Computed values

Compound & Space group & Case & Functional & Remark & Calculated electronic band gap [eV] & expt. \\
\hline
hexagonal ZnSe & - & under biaxial strain of -1.5% in the (10$\bar{1}$0) plane & HSE06 & - & 2.52 & unstrained ZnSe (wurtzite, P63mc): band gap = 2.8 eV \\
tetragonal O4 Si1 Zn2 & I$\bar{4}$2m & pressurized to 6 GPa & HSE06 & - & 4.79 & O4 Si1 Zn2 (willemite, R-3) at ambient pressure: band gap = 5.4 eV \\
monoclinic As1 Nb4 P3 & C2 & under biaxial strain of +0.75% in the (001) plane & HSE06 & - & 0.00 & - \\
trigonal Cu2 O4 Sc1 Y1 & P$\bar{3}$m1 & - & r2SCAN & - & 2.67 & - \\
monoclinic Al3 Mg1 Sr2 & Cm & - & LDA & - & 0.00 & - \\
rhombohedral O4 Sr1 W1 & R$\bar{3}$m & - & QSGW & - & 3.57 & - \\
orthorhombic Al1 Bi2 In1 & Pmmn & - & HISS & - & 0.00 & - \\
Si5GeP6 & Cm & - & evGW0@PBEsol & - & 1.00 & - \\
K2AuCuTe2 & C2/m & - & DSH & - & 2.77 & - \\
monoclinic Ag1 Au2 I1 Se3 Te1 & Cm & - & rev-vdW-DF2 & doubtful: it relaxed to a cell whose proportions differ from the given one's by over 8% & 0.48 & - \\
Ti2PdN & P63/mmc & - & PBEsol+DMFT & - & 0.00 & - \\
monoclinic Bi1 Sb2 Sc1 Se2 Te4 & Pm & under biaxial strain of +0.5% in the (010) plane & HSE06+D3(BJ) & - & 1.02 & - \\